Computed values

- Li4BiCr3O8 (R-3m): PBE+U cell volume per atom 10.4 A^3/atom